Ta2S3 in P6322, Nb replacing Ta (site 1 of 3), substituted fraction x = 1/24 by HSE06 (remark: doubtful: it includes the strain energy of another functional's geometry) → substitution energy -0.21 eV
Fe2CoGe in F-43m, Mn substituting for Co, 1 in 8 by r2SCAN → unit-cell parameter a 5.704 angstrom, mean dopant-site bond length (CN = 8) 2.510 angstrom, change in cell volume per atom 0.798 %
AuAl in P63/mcm, (0001) surface, 4.8 Å film by r2SCAN → mean distance to the closest neighbouring atom 2.499 angstrom, height difference between the highest and lowest nuclei in the film 2.735 angstrom, minimum interatomic distance 2.499 angstrom
Ag2GeS2Te in Imm2, (010) surface, 17.8 Å film by PBEsol+D3(BJ) → valence band maximum below the vacuum level 5.03 eV
MoW4Ta2 in R-3m, Nb replacing W (next to 3 Mo, 4 Ta and 7 W), substituted fraction x = 1/16 by HSE06 → mean density of states in a window of roughly ±0.4 eV centred on EF 0.351 states/eV per atom
Ta2Hf6Si2GeC in C2 by r2SCAN → mean density of states in a window of roughly ±0.4 eV centred on EF 0.376 states/eV per atom, Hill shear modulus 118.6 GPa, VRH Young's modulus 288.8 GPa, formation energy referenced to the Aem2 phases of Hf3TaSiGe and Hf3TaSiC 54.31 meV atom⁻¹, Poisson's ratio from the Hill-averaged bulk and shear moduli 0.217, aggregate compressional wave velocity VP 5.072 km/s
scheelite-type CrSrO4, (001)-oriented surface, 12.3 Å thick film by MS1 → valence band maximum below the vacuum level 7.17 eV
Hf3CrAl3Ge2 in P31m, neutral Hf vacancy, 27-atom cell by vdW-DF-cx → mean density of states in a window of roughly ±0.4 eV centred on EF 0.497 states/eV per atom, spin polarization near EF -22.21 %, total magnetic moment per cell 3.08 Bohr magnetons, largest atomic spin magnetic moment 1.754 Bohr magnetons